Computed values

compound & system & theory & remark & result \\
\hline
the reaction Co(iPr-dad)2* → Co(CH3CH(CH3)NCHCNCH(CH3)CH3)(iPr-dad)* + H* on Co/Si-terminated CoSi(100) precovered with 2.6 CH3 per nm² & 1.56 nm² cell, iPr-dad: 1,4-diisopropyl-1,4-diazabutadiene & harmonic transition-state theory on rev-vdW-DF2 & this method missed its lab check on clean surfaces' barriers; any barrier to entering the layer is left out; may be too fast, as any rise to the separated fragments isn't counted & log10(sr) at 300 °C, with sr the reactive sticking coefficient without blocking by the layer 0.0 \\
cleavage of the Ge–O bond by H3PO4 in water for the Ge(OH)3-OGe(OH)3 cluster model of GeO2 & extra explicit waters: 2, etchant: 1 M, mechanism: associative, path: alternative to the lowest found & PBE0-D3(BJ)/SMD//B3LYP-D4 & this method missed its lab check & Δ‡G at 25 °C (greatest increase from the reactants or any preceding local minimum) 41.4 kJ mol⁻¹ \\